transition-state theory with Eckart tunneling on ωB97M-V//ωB97X-D3(BJ) run on the gas-phase reaction Al(CH3)3 + Si(OCH3)(OSiH3)3 → Al(CH3O)(CH3)2 + Si(CH3)(OSiH3)3, second reactant: a molecular model of a methoxy group; surface modeled: silica (remark: not checked against measurements) finished: decadic logarithm of the reaction rate constant in cm³ per molecule per second at 100 °C in the high-pressure limit = -20.7, decadic logarithm of the reaction rate constant in cm³ per molecule per second at 200 °C in the high-pressure limit = -19.9, decadic logarithm of the reaction rate constant in cm³ per molecule per second at 300 °C in the high-pressure limit = -19.3, decadic logarithm of the reaction rate constant in cm³ per molecule per second at 400 °C in the high-pressure limit = -18.9
r2SCAN meta-GGA run on tetragonal dititanium nitride (P42/mnm), Si at the N position (Si_N) finished: Si magnetic moment = 0.0 μ_B, relaxation volume ΔV_rel = 17.3 Å3, shortest silicon-titanium distance = 2.28 Å
DD-PBE0 run on oxygen vacancy occupied by one hydrogen atom in low-density amorphous InGaZnO4 (ρ = 5.24 g/cm³), averaged over sites (remark: a learned potential made the glass; not checked against measurements; some of its traps are shallow in r2SCAN, and may ionise in a larger cell) finished: (+1/−1) charge transition level below the CBM = 0.06 eV, position of the +1/-1 charge-state transition below the conduction band bottom, once each charge state has taken any downhill hop = -0.08 eV
HSE06 hybrid DFT run on monoclinic HfO2 (P21/c), Nb on Hf's site, charge -1, spin 1, about C1 symmetry, nucleus: O with 3 Hf at 2.13 to 2.21 Å and 1 Nb at 2.22 Å, 2.22 Å from the atom with the most spin finished: smallest-magnitude principal value of the ¹⁷O hyperfine tensor = 1.64 MHz, intermediate-magnitude principal value of the ¹⁷O hyperfine tensor = -1.78 MHz, ¹⁷O principal hyperfine coupling constant (largest in magnitude) = 4.63 MHz, core-polarisation term of the isotropic ¹⁷O HFCC = 1.15 MHz